Computed values

r2SCAN+U predicts that LiFeSiO4 (space group I-4) has a calculated density of 3.02 g/cc.

r2SCAN with independent particles and HSE06's gap, where absorption reaches 1 per μm predicts that Lu₃GaO₆ (space group No. 36) (gap: HSE06, wavelength: 589, thickness: 500) (remark: by direct transitions alone, 0.26 eV above the indirect gap) has an absorption onset (α = 1 μm⁻¹) of 5.39 eV.

r2SCAN+rVV10 gives Th₆Pb₂C (space group No. 139) a shear modulus of 24 GPa and a Young's modulus of 65 GPa.

GGA-PBE gives YHBr₂ (space group No. 194) a calculated density of 4.03 g/cc, a formation energy with respect to competing phases of -34 meV atom⁻¹ and a cohesive energy (E_coh) of 3.85 eV atom⁻¹.